Simulation summary

At the PBEsol level, BIBO (bismuth triborate) (geometry: r2SCAN) (remark: on the structure from r²SCAN, of the electrons alone, at long wavelengths) shows a refractive index (RI) of 1.88 and a refractive index anisotropy (Δn) of 0.196. Experimentally, BiB3O6 (C2) has a refractive index of 1.7854 (single crystal, middle principal value).
At the B3LYP level, strontium hexaboride (SrB6) (#221) shows a lattice constant a of 4.199 Å. Experimentally, SrB6 (Pm-3m) has a = 4.19 Å (cubic hexaboride).